Computed values

Crystal; Space group; System; Functional; Remark; γ_surf [J/m^2]
BaCuSb; P63/mmc; (10-12) surface; PBE; -; 0.54
BaCe4Rh5(010); #63; -; PBE; -; 0.15
ZrTiO2; P-6; (10-10) surface; r2SCAN; -; 1.87
Zn4P6N12S; I-43m; (321) surface; r2SCAN; may be polar; 2.15
O6PbSnTi2(012); #2; -; r2SCAN+rVV10; -; 0.59
Au4PbTh(100); #216; -; r2SCAN; -; 0.76
zircon-type HfO4Si(310); -; -; r2SCAN+rVV10; -; 1.62
AgAlGeSe4(001); #82; -; r2SCAN+rVV10; -; 0.69
CaLuPd2(111); #225; -; PBE; -; 0.94
AuScSi(10-12); #187; -; PBE; -; 1.26
PdTlPb; F-43m; (110) surface; r2SCAN+rVV10; -; 0.76
BaIrPaRh(001); #59; -; r2SCAN; -; 0.18
LuAuPb; F-43m; (111) surface; r2SCAN+rVV10; -; 1.36
LuPd2Sr(110); #225; -; r2SCAN; -; 0.67
potarite (HgPd); #123; (101) surface; PBE; -; 0.69
CsPd2BiSb; I4mm; (001) surface, another cut; PBE; perhaps lowered by a distortion; 0.26